First-principles data

Within PBEsol, the (001) Co6Ti5Sc surface (Immm) (film thickness 18.9 Å) is found to have a density of electronic states g(E) within roughly 0.2 eV on either side of the Fermi level of 0.906 states/eV per atom and a highest spin moment of any atom of 0.733 Bohr magnetons.
the (001) NP-SnPdLa surface (film thickness 11.9 Å) was studied in r2SCAN+SOC, where its density of electronic states g(E) within roughly 0.2 eV on either side of the Fermi level equals 0.448 states/eV per atom.
the (110) IrV2Ti surface (F-43m) (film thickness 6.4 Å) was studied in HSE06, where its density of electronic states g(E) within roughly 0.2 eV on either side of the Fermi level equals 0.643 states/eV per atom.
The (001) surface of NbCoGe (Pnma) (3.5 Å film) was studied in vdW-DF3-opt2, where its density of electronic states g(E) within roughly 0.2 eV on either side of the Fermi level equals 1.279 states/eV per atom.
Within r2SCAN, AlCu4Ag2 (R3m) is found to have a density of electronic states g(E) within roughly 0.2 eV on either side of the Fermi level of 0.287 states/eV per atom.
Within HSEsol, the (101) surface of HfV2Ga4 (I4/mmm) (4.0 Å film) is found to have a density of electronic states g(E) within roughly 0.2 eV on either side of the Fermi level of 0.753 states/eV per atom.
Within PBEsol, the (110) GaNiRhMn surface (F-43m) (film thickness 4.2 Å) is found to have a density of electronic states g(E) within roughly 0.2 eV on either side of the Fermi level of 0.540 states/eV per atom, a spin polarization near EF of 8.92 % and a highest spin moment of any atom of 3.756 Bohr magnetons.
A (101)-cut slab of Ga2Ni2Sr (slab thickness of about 12 Å, indexed in the ordered cell, Ga atoms nearest the surface replaced with In) was studied in HISS+SOC (remark: doubtful), where its density of electronic states g(E) within roughly 0.2 eV on either side of the Fermi level equals 0.363 states/eV per atom.
The (001) surface of Zr4TaN4 (I4/m) (6.9 Å film) was studied in PBEsol, where its density of electronic states g(E) within roughly 0.2 eV on either side of the Fermi level equals 0.509 states/eV per atom.
Within HSE06, the (10-10) surface of Mn2Fe3Al4 (P-3m1) (3.5 Å film) is found to have a density of electronic states g(E) within roughly 0.2 eV on either side of the Fermi level of 0.298 states/eV per atom, a spin polarization near EF of 13.87 % and a highest spin moment of any atom of 4.010 Bohr magnetons.
Within PBEsol, the (100) Sn2SbSe4 surface (Fdd2) (film thickness 3.5 Å) is found to have a density of electronic states g(E) within roughly 0.2 eV on either side of the Fermi level of 0.309 states/eV per atom.
PdPt2La3Mg3 (P-62m) was studied in PBEsol, where its density of electronic states g(E) within roughly 0.2 eV on either side of the Fermi level equals 0.724 states/eV per atom, its GH equals 27.55 GPa, its VRH Young's modulus equals 73.66 GPa, its elastic constant C11 equals 103.1 GPa, its elastic constant C12 equals 51.60 GPa and its elastic constant C13 equals 65.47 GPa.
Au3Yb (Pmmn) was studied in PBEsol (remark: doubtful), where its density of electronic states g(E) within roughly 0.2 eV on either side of the Fermi level equals 2.464 states/eV per atom.
The (11-20) surface of AuInBi (P3m1) (9.4 Å film) was studied in WC (remark: doubtful), where its density of electronic states g(E) within roughly 0.2 eV on either side of the Fermi level equals 0.407 states/eV per atom.
The (100) surface of MoPt4 (I4/m) (15.5 Å film) was studied in HISS, where its density of electronic states g(E) within roughly 0.2 eV on either side of the Fermi level equals 0.502 states/eV per atom.
Within r2SCAN, a (101)-cut slab of Pt2Hf (approximately 13 Å in thickness, {301}-oriented in the parent tetragonal frame, copper in place of the outermost platinum) is found to have a density of electronic states g(E) within roughly 0.2 eV on either side of the Fermi level of 0.438 states/eV per atom.
Within WC, the (110) surface of GaGe2Bi (I-42d) (4.2 Å film) is found to have a density of electronic states g(E) within roughly 0.2 eV on either side of the Fermi level of 0.299 states/eV per atom.
Within HSE06, the (11-20) ZrHf2N2 surface (R3m) (film thickness 8.0 Å) is found to have a density of electronic states g(E) within roughly 0.2 eV on either side of the Fermi level of 0.423 states/eV per atom.
Within SCC-DFTB (tight binding), the (10-11) 2H-Ag surface (film thickness 10.9 Å) is found to have a density of electronic states g(E) within roughly 0.2 eV on either side of the Fermi level of 0.332 states/eV per atom.
Within r2SCAN, the (100) MnCoS3 surface (P2_1/m) (film thickness 11.3 Å) is found to have a density of electronic states g(E) within roughly 0.2 eV on either side of the Fermi level of 0.260 states/eV per atom, a spin polarization near EF of 99.57 % and a highest spin moment of any atom of 3.745 Bohr magnetons.
the (10-10) CrV5 surface (P6_3/mmc) (film thickness 4.3 Å) was studied in r2SCAN, where its density of electronic states g(E) within roughly 0.2 eV on either side of the Fermi level equals 1.477 states/eV per atom.
Within HSE06, the (110) Cu3ScY2 surface (P4/mmm) (film thickness 9.5 Å) is found to have a density of electronic states g(E) within roughly 0.2 eV on either side of the Fermi level of 0.722 states/eV per atom.
In2Sc6N (Fm-3m) was studied in r2SCAN-L, where its density of electronic states g(E) within roughly 0.2 eV on either side of the Fermi level equals 1.014 states/eV per atom.
Within HSE06, the (10-10) surface of FeAl6Si2 (P-62m) (17.3 Å film) is found to have a density of electronic states g(E) within roughly 0.2 eV on either side of the Fermi level of 0.193 states/eV per atom.
Within r2SCAN+rVV10, the (110) Pd4WV surface (P4/mmm) (film thickness 7.7 Å) is found to have a density of electronic states g(E) within roughly 0.2 eV on either side of the Fermi level of 0.921 states/eV per atom.
the (110) MnCrV4 surface (P4/mmm) (film thickness 8.1 Å) was studied in r2SCAN+rVV10, where its density of electronic states g(E) within roughly 0.2 eV on either side of the Fermi level equals 0.980 states/eV per atom.
Within r2SCAN, the (11-20) Ni2PdCo surface (P-6m2) (film thickness 7.7 Å) is found to have a density of electronic states g(E) within roughly 0.2 eV on either side of the Fermi level of 0.936 states/eV per atom, a spin polarization near EF of -67.62 % and a highest spin moment of any atom of 2.133 Bohr magnetons.
the (101) Al4Ta2Zr surface (I4/mmm) (film thickness 12.6 Å) was studied in mTASK, where its density of electronic states g(E) within roughly 0.2 eV on either side of the Fermi level equals 0.418 states/eV per atom.
Within r2SCAN+D3(BJ), the (100) AlTi4 surface (Imma) (film thickness 4.4 Å) is found to have a density of electronic states g(E) within roughly 0.2 eV on either side of the Fermi level of 2.011 states/eV per atom.
Within PBEsol, a (100)-cut slab of AlSc2N3 (slab thickness ca. 11 Å, Miller indices {211} in the underlying cubic lattice, In substitution at the outermost Sc positions) is found to have a density of electronic states g(E) within roughly 0.2 eV on either side of the Fermi level of 0.442 states/eV per atom.
Within r2SCAN+SOC, the (100) surface of Np (P4/nmm) (6.8 Å film) is found to have a density of electronic states g(E) within roughly 0.2 eV on either side of the Fermi level of 2.863 states/eV per atom.
the (100) SnCuAuAg surface (P2_1/m) (film thickness 10.2 Å) was studied in r2SCAN (remark: doubtful), where its density of electronic states g(E) within roughly 0.2 eV on either side of the Fermi level equals 0.388 states/eV per atom.